Calculated properties

Compound & Space group & System & Method & Result \\
\hline
La$_2$MoO$_6$ & I$\bar{4}$2m & (103) slab & r2SCAN & ionisation energy 6.76 eV \\
Sc4ZrN5 & I4/m & (310) surface & r2SCAN & NH$_3$ adsorption energy ΔE$_{ads}$ in the molecular state from r2SCAN -0.74 eV \\
AlGa$_2$InO$_6$ & C2/c & - & r²SCANh & computed bandgap 3.71 eV \\
Al$_2$GdPt & Cmcm & (010) slab & the study of adsorption in BEEF-vdW (on RPBE's structures) & BEEF-vdW ensemble uncertainty in the O adsorption energy 0.37 eV \\